When the CH3 + O → CH2 + OH reaction with all species adsorbed on Ni(111) is calculated with rev-vdW-DF2, the C-H distance in the transition state (breaking bond) is 1.46 Å, the H-O distance in the transition state (forming bond) is 1.27 Å, the magnitude of the transition state's imaginary frequency (rigid slab) is 1600 cm-1, the net Bader charge on the adsorbate in the transition state is -1.03 e and the zero-point correction to the forward barrier is -0.14 eV.
When Rh on In's site in zinc-blende InAs [F-43m] is calculated with r2SCAN+rVV10 (remark: the spin is unsure; a lower state may be missing), the unpaired electrons (charge +1) is 1 and the local moment on the Rh atom (charge +1, in its PAW sphere) is 0.42 μB.
We ran r2SCAN+rVV10 on a free-standing (101) film of 5 cation layers cut from tetragonal (P42/nmc) HfO2 (indexed on a 3.6 × 3.6 × 5.2 Å cell, with 4 × (O replaced by NH) on each face per 45 Å² cell) (remark: not checked against measurements; it may have no barrier to the lower form; only metastable) and found that its mean bond length in cation layer 1 (counted from the surface, mean of both faces) is 2.210 Å, its mean bond length in cation layer 2 (counted from the surface, mean of both faces) is 2.155 Å and its mean bond length in cation layer 3 (counted from the surface, mean of both faces) is 2.153 Å.
When Fe substituting for Mo adjacent to V_S in free-standing monolayer 2H-MoS2 is calculated with r2SCAN+rVV10 (remark: not checked against measurements), the binding energy (positive if they attract) (between neutral defects) is 1.39 eV.
When the reaction HBr* → Br* + H* on Al/Sc-terminated Al3Sc(111) is calculated with rev-vdW-DF2 (remark: this method missed its lab check; the saddle is mainly another motion than the bond's breaking), the activation barrier from the adsorbed reactant is 0.02 eV and the energy of the transition state relative to the gas-phase reactant is -0.38 eV.
When the aqueous cleavage of the Si-N bond of SiH3-NHSiH3 (a cluster model of hydrogen-rich nitride or polysilazane) by H3PO4 (3 further explicit waters, etchant at 1 mol/L, an alternative to the lowest path found, associative path) is calculated with LC-ωPBE-D3(BJ)/SMD//B3LYP-D4 (remark: this method missed its lab check; rough, as a constrained structure stands in for a saddle; ωB97M-V's Si-N barriers are far below those from measured etch rates), the Gibbs energy barrier at 25 °C (largest rise from the reactants or any minimum reached first) is 62.0 kJ/mol.
We ran DFT-r2SCAN on a Zn atom (neighbours O at 1.94, 2.01 and 2.03 Å; H at 1.67 Å; nearest metal In at 2.95 Å; 1.67 Å from the defect) at interstitial H (charge -1; as H on metal; nearest metals Zn at 1.7 Å, In at 2.0 Å, Ga at 2.7 Å, In at 3.2 Å and In at 3.3 Å) in a-In–Ga–Zn–O with cation ratio In:Ga:Zn = 2:1:1 (remark: such values missed their lab check; a learned potential made the glass; usually not the lowest form at this charge; the sign means little, as η is near 1) and found that its quadrupole coupling C_Q of ⁶⁷Zn is -22.1 MHz and its field-gradient asymmetry η is 0.93.
We ran PBEsol + a wind-force scattering model on the vacancy-mediated jump of one In solute atom into an adjacent vacant Nb site in cubic Nb [Im-3m] (d = 2.86 Å, Δ(x, y, z) = (0.5, 0.5, 0.5) in fractional coordinates) (remark: the same calculation in r2SCAN missed its lab check; its sign is often wrong in transition metals) and found that its electron-wind coefficient K, the wind's effective charge times the resistivity (negative if pushed along the electron flow) (current along the jump) is 69 μΩ cm.
When the reaction MoO2Cl2 → MoO2Cl* + Cl* at a full inhibitor layer of aniline (bound by aniline → aniline*; 0.9 per nm²) on amorphous Al2O3 with 7.2 × 10¹⁴ F atoms/cm² (supercell area of 1.11 nm²) is calculated with optB88-vdW//r2SCAN+rVV10 (remark: not checked against measurements; from a constrained structure, not a true saddle; one patch of a glass that a learned potential made; the constraint may raise the top; the slab has a lower form), the transition-state energy (relative to the separated reactants) is -0.35 eV and the activation barrier (from the adsorbed state) is 0.63 eV.
We ran DFT-r2SCAN on a Ga atom (bonded to 4 O; 2.39 Å from the defect) at interstitial H (charge -1; as a hydroxyl; nearest metals Ga at 2.4 Å, Ga at 2.5 Å, Ga at 2.5 Å, Ga at 2.7 Å and In at 3.3 Å) in a-In–Ga–Zn–O with cation ratio In:Ga:Zn = 1:3:2 (remark: not checked against measurements; a learned potential made the glass; it may ionize in a larger cell; metals trap two of the electrons, and in HSE06 such forms are almost never as stable as charge +1; without the cell's charged background, about 0.2 eV higher per unit of positive charge; with the core hole its sign may differ) and found that its initial-state Ga 1s binding-energy shift (relative to its element's mean in the defect-free film) is -0.11 eV and its initial-state Ga 1s binding-energy shift (relative to the same atom without the defect) is 0.41 eV.
We ran ωB97M(2)//PBE0-D3(BJ) on the gas-phase reaction ZnH(CF3) → Zn(CF3) + H and found that its bond dissociation enthalpy at 298 K is 333.7 kJ/mol.
When the aqueous cleavage of the In-O bond of In(OH)2(H2O)-OIn(OH)2(H2O) (a cluster model of In2O3) by oxalic acid (3 additional explicit water molecules, 1 M etchant, pathway in which the metal first binds the incoming group) is calculated with PBE0-D3(BJ)/SMD//B3LYP-D4 (remark: this method missed its lab check; the change with temperature is unreliable; rough, as its top isn't a saddle; the metal has fewer neighbors than in many solids, so may react far more easily than its film; the metal may hold too few waters; ωB97M-V's barriers on metals are below measured ones; forms with a further bridge, which can be much lower, were left out), the log10 of the Eyring rate per bond in s⁻¹ (80 °C, 1 mol/L of etchant) is 5.3.
When tetragonal (P4mm) PbTiO3(001) sandwiched between short-circuited Pt(001) electrodes (single-domain PbO-terminated slab at -3% biaxial misfit strain, 17 cation layers thick, fcc Pt constrained to the slab's in-plane lattice, abrupt contacts) is calculated with r2SCAN+rVV10 (remark: not checked against measurements), the out-of-plane electric field in the film (negative if it opposes the polarization) is -2.2 MV/cm.
When the gas-phase reaction InMe2(OiPr) + HF → InMeF(OiPr) + CH4 is calculated with ωB97M-V//PBE0-D3(BJ) (remark: not checked against measurements), the reaction enthalpy at 298 K is -95.2 kJ/mol, the Gibbs energy of reaction at 298 K and 1 bar is -90 kJ/mol, the Gibbs energy of reaction at 500 K and 1 bar is -86 kJ/mol and the Gibbs energy of reaction at 700 K and 1 bar is -82 kJ/mol.
We ran DFT-r2SCAN on hcp-Ru STGB (10-13)[1-210] with Mo solute (solute at the Ru site with the most free volume, 1 atom per 0.67 nm²) (remark: this method missed its lab check) and found that its segregation energy from a substitutional site in bulk Ru (negative if bound) is -0.27 eV.
When dissociative ionization of gas-phase InOBr by electron impact to give InBr⁺ + O + 2e⁻ is calculated with PBE0-D3(BJ)//ωB97X-D3(BJ) (remark: not checked against measurements), the thermochemical threshold energy at 0 K is 11.26 eV.
We ran B3LYP-D4/C-PCM with no outer waters on [Au(NH2OH)(H2O)]⁺ dissolved in water (linear, singlet, ligand bound by 1 amine N, protonated at O on N; ligand, in any protonation state: hydroxylamine) and found that its O-H bond length of the most positive H is 0.975 Å, its zero-point energy is 180.8 kJ/mol and its coordination number of Au is 2.
When W at the Σ5 (210)[001] symmetric tilt grain boundary in bcc Mo (one solute atom per 0.89 nm²) is calculated with RPBE (remark: the same calculation in r2SCAN missed its lab check), the segregation energy from a substitutional site in bulk Mo (negative if bound) (most stable site) is -0.01 eV.
When water attack on Ge(OH)3-H with Ge–H bond rupture in aqueous media (3 additional explicit water molecules, pure water, associative mechanism) is calculated with LC-ωPBE-D3(BJ)/SMD//B3LYP-D4 (remark: this method missed its lab check; the change with temperature is unreliable; ωB97M-V's barriers for Ge and SiGe are far above those from measured etch rates), the log10 of the Eyring rate per bond in s⁻¹ (80 °C, in pure water) is -10.4 and the log10 of the Eyring rate per bond in s⁻¹ (160 °C, in pure water) is -7.7.
When the etch step (*Ge)(*Si)SiF2 + HF(g) → (*Si)SiF3 + *GeH (HF breaking the Si-Ge back bond; once the site has reacted with 1 F2; Ge in place of one of the site's Si neighbours) on (2×1)-reconstructed Si(100) carrying one F on every dimer atom (cell area 1.18 nm²) is calculated with ωB97M-V//r2SCAN+rVV10 (remark: r2SCAN+rVV10 missed its lab check on barriers), the activation barrier (from the adsorbed state) is 1.56 eV, the transition-state energy (relative to the separated reactants) is 1.21 eV, the reverse barrier is 2.37 eV and the overall barrier (largest rise from any state to a later one) is 1.56 eV.
We ran ωB97M-V//PBE0-D3(BJ) on the gas-phase reaction ScCp2Br → ScCp2 + Br (remark: not checked against measurements; unsure, as CCSD(T) disagrees) and found that its bond dissociation enthalpy at 298 K is 412.2 kJ/mol, its Gibbs energy of reaction at 298 K and 1 bar is 369 kJ/mol, its Gibbs energy of reaction at 500 K and 1 bar is 341 kJ/mol and its Gibbs energy of reaction at 700 K and 1 bar is 313 kJ/mol.
We ran scalar-relativistic PBE0 on an isolated pair of neutral Sn and Pb atoms (lowest electronic state found, relative to the separate atoms) (remark: not checked against measurements) and found that its interaction energy (0.9 Å apart) is 560.3 eV, its interaction energy (1 Å apart) is 356.2 eV and its interaction energy (1.1 Å apart) is 226.9 eV.
We ran DFT-r2SCAN on interstitial Be in amorphous InGaZnO4 (q = +2, ensemble mean over amorphous models, lowest-energy site in each) (remark: a learned potential made the glass) and found that its Bader charge of Be is 1.76 e and its net spin moment is 0 μB.
We ran RPBE ΔSCF on r2SCAN+rVV10 geometries on a Ti atom (bonded to 4 F, and to Rh of the surface) of intact adsorbed TiF4 on bare Rh(111) (coverage 1.01 per nm²) (remark: not checked against measurements; less sure for a transition metal in a compound) and found that its core-level Ti 2p3/2 binding-energy shift (relative to Ti bonded to 4 F in gaseous TiF4, after adding the adsorbate-free surface's work function) is -6.05 eV.